{"formula": "Pt5Sn", "sg": "C2/m, no. 12", "case": "neutral vacant Pt site (site 3 of 3), Pt-rich environment, 36 atoms per supercell", "xc": "SevenNet-0 (machine-learned potential)", "formation energy E_f [eV]": 0.46}
{"formula": "Ag4TiTe4", "sg": "I-42m", "case": "Bi substituting for Ti, 1 in 4", "xc": "LDA", "remark": "doubtful: it includes the strain energy of another functional's geometry", "substitution energy E_sub [eV]": 2.97}
{"formula": "Ti3NbRu3Co", "sg": "Amm2", "case": "neutral Ru vacancy (next to 2 Co, 2 Nb, 4 Ru and 6 Ti), 32-atom cell, from the pure elements", "xc": "SOGGA", "remark": "doubtful: it includes the strain energy of another functional's geometry", "formation energy E_f [eV]": 2.53}
{"formula": "TaV3Te8", "sg": "R-3m, no. 166", "xc": "r²SCAN+D3(BJ)", "formation energy per atom [eV atom⁻¹]": -0.43}
{"formula": "CuIn2AsS2(100) surface", "sg": "I-4m2, no. 119", "case": "4.1-Å-thick slab", "xc": "r2SCAN", "conduction band minimum below the vacuum level [eV]": 4.09}
{"formula": "Sc4Pt2Ag", "sg": "R-3m", "xc": "r2SCAN", "remark": "doubtful: it includes the strain energy of another functional's geometry", "formation energy per atom [eV atom⁻¹]": -0.90}
{"formula": "Ga4PAs3", "sg": "P-4m2, no. 115", "case": "neutral vacant P site, relative to the pure elements, supercell of 32 atoms", "xc": "r²SCAN+D4", "remark": "doubtful: it includes the strain energy of another functional's geometry", "formation energy E_f [eV]": 3.70}
{"formula": "HfP2S6", "sg": "Fdd2, no. 43", "case": "Si replacing P, 1/8 substitution", "xc": "r2SCAN", "substitution energy E_sub [eV]": 0.29}
{"formula": "MgZnO2(100) surface", "sg": "P4/nmm, no. 129", "case": "7.5-Å-thick slab", "xc": "HSE06", "VBM depth below vacuum [eV]": 5.34}
{"formula": "HfTi3W4As8", "sg": "Cm", "xc": "r2SCAN", "volumetric mass density [g/cm3]": 10.09, "mean nearest-neighbour distance [Å]": 2.525, "lattice parameter a [Å]": 12.31, "unit-cell edge length b [Å]": 6.884, "length of lattice vector c [Å]": 8.895, "β (conventional cell) [deg]": 133.6}
{"formula": "Y3Cu(110) surface", "sg": "P4/mmm, no. 123", "case": "4.9-Å-thick slab", "xc": "HSE06", "work function [eV]": 2.76}
{"formula": "BaBi2F12", "sg": "P-1, no. 2", "case": "free-standing 2D crystal, 2 ML", "xc": "PBEsol+D3(BJ)", "VBM depth below vacuum [eV]": 10.27}
{"formula": "KNaGdTaO5(100) surface", "sg": "P4/nmm, no. 129", "case": "5.6-Å-thick slab", "xc": "PBEsol", "VBM depth below vacuum [eV]": 4.80}
{"formula": "Y4Sc3(110) surface", "sg": "I4/mmm, no. 139", "case": "12.1-Å-thick slab", "xc": "HSE06", "remark": "doubtful: it includes the strain energy of another functional's geometry", "E_surf [J/m²]": 1.02}
{"formula": "CdBe2HgTe4", "sg": "I-4, no. 82", "xc": "HSE06", "volume per atom [Å³ per atom]": 28.0}
{"formula": "AcAt3", "sg": "P63/m", "xc": "PBEsol", "volume per atom [Å³ per atom]": 43.9}
{"formula": "molybdenum(IV) bromide", "sg": "C2/m, no. 12", "xc": "HSE06", "remark": "doubtful: it includes the strain energy of another functional's geometry", "formation energy per atom [eV atom⁻¹]": -0.61, "measured": "MoBr4 (phase not stated): formation enthalpy -76.8 kcal/mol, or -0.666 eV/atom (298 K)"}
{"formula": "Ti3MoCo2Si3(010) surface", "sg": "Amm2, no. 38", "case": "10.7-Å-thick slab", "xc": "r2SCAN", "E_surf [J/m²]": 2.74}
{"formula": "K3Na3Pt3SbTe5", "sg": "P1, no. 1", "case": "far configuration", "xc": "HSE06", "remark": "doubtful: the reference from which the result counts may be unsound", "defect pairing energy (negative when pairing is favourable) [eV]": -0.017}
{"formula": "MnCr2GeS6", "sg": "R3", "case": "neutral H interstitial, 30-atom cell", "xc": "PBEsol", "remark": "doubtful: the moment doesn't fit the electron count, so bands are partly filled on this k-mesh", "density of states N(E) averaged over approximately E_F ± 0.4 eV [states/eV per atom]": 0.466, "spin polarization near E_F [%]": -55.17, "total magnetization of the cell [μB]": 20.64, "highest spin magnetic moment among all atomic sites [μB]": 2.444}
{"formula": "Rh6PtGa", "sg": "C2/m, no. 12", "xc": "r2SCAN", "lattice parameter a [Å]": 8.516, "unit-cell edge length b [Å]": 3.836, "length of lattice vector c [Å]": 7.653}
{"formula": "Y3Zn2Ga", "sg": "P4/mmm", "xc": "r2SCAN", "density of states N(E) averaged over approximately E_F ± 0.4 eV [states/eV per atom]": 0.682}
{"formula": "SnSi6Ge5", "sg": "P1, no. 1", "xc": "GFN1-xTB (tight binding)", "remark": "doubtful: the cell and its end members may not have kept one structure", "mixing enthalpy with respect to P21 SiGe and P21 SnSi [meV/atom]": -1.331}
{"formula": "CaCuO2", "sg": "Cmmm", "case": "neutral Ca vacancy, 32-atom cell, from the pure elements", "xc": "r2SCAN", "formation energy E_f [eV]": 7.85}